DFT results

Formula	System	Functional	Remark	Isotropic part of the ¹¹⁵In hyperfine tensor [MHz]	Weakest principal hyperfine coupling to the indium-115 nucleus [MHz]	Principal ¹¹⁵In hyperfine coupling constant of intermediate magnitude [MHz]	¹¹⁵In HFCC (largest-magnitude principal component) [MHz]
In2O3 in the amorphous state	In atom (neighbours O at 2.01, 2.10, 2.12 and 2.65 Å; nearest metal In at 3.09 Å; 2.46 Å from the defect) with the most spin in its sphere at an O vacancy holding one H (charge 0; as H on metal; the missing O was bonded to 4 In; nearest metals In at 2.4 Å, In at 2.5 Å, In at 2.5 Å, In at 2.5 Å and In at 2.6 Å)	HSE06 on r²SCAN geometries	not checked against measurements; a learned potential made the glass; it may ionize in a larger cell; this method's Ga and In couplings were 30 to 70% too small in two measured radicals; the isotropic part lacks core polarization; this form is never the stable one in HSE06	3496	3409	3413	3665
low-density a-InGaZnO4 (ρ = 5.24 g/cm³)	In atom (neighbours O at 2.06, 2.15 and 2.21 Å; nearest metal In at 3.29 Å; 2.86 Å from the defect) with the most spin in its sphere at an O vacancy holding one H (charge 0; as H on metal; the missing O was bonded to 2 In and 1 Ga; nearest metals Ga at 1.9 Å, In at 2.3 Å, In at 2.4 Å, In at 2.9 Å and Ga at 3.2 Å)	LAK on r²SCAN geometries	not checked against measurements; a learned potential made the glass; the isotropic part lacks core polarization; this form is never the stable one in HSE06	7038	6970	6982	7163